Simulation summary

crystal & symmetry & method & B$_{0}$ [GPa] \\
\hline
TiSi & P63/mmc & DFT (PBE) & 107 \\
NiZnGa2 & P-3m1 & DFT (PBEsol) & 78 \\